LAK run on Sr4S3O (space group #221) (remark: doubtful: it includes the strain energy of another functional's geometry) finished: mixing energy relative to SrO and SrS in the Fm-3m structure = 162.6 meV/atom